First-principles data

| Compound | Space group | Method | Bulk elastic modulus [GPa] |
|---|---|---|---|
| La2H2Te2SeS | Pm | r2SCAN | 29 |
| TiMo₅Si₄ | P4/mmm | PBEsol | 213 |
| CdHgZn2S4 | R3m | PBEsol | 67 |
| molybdenum borocarbide | Amm2 | HSE06 | 354 |